First-principles data

Calculations on a Co atom (in C5H5Co; bonded to 5 C, and to 3 O of the surface) of the adsorbed product of the step O-H* + CoCp2 → O-Co(C5H5)* + CpH on hydroxylated α-Al2O3(0001) termination with 15.3 μ-OH/nm² (surface coverage 0.73 nm⁻²) with r2SCAN+rVV10 (remark: the program warned about the relaxation's electronic state; the product may have lower forms) yield a minimum Co–C bond length of 2.17 Å, a maximum Co–C bond length of 2.32 Å, a length of the shortest bond from cobalt to surface oxygen of 1.90 Å, a longest Co–O bond length to the surface of 2.22 Å and a height along the surface normal, measured from the adsorbate-free slab's topmost heavy atom of 1.5 Å.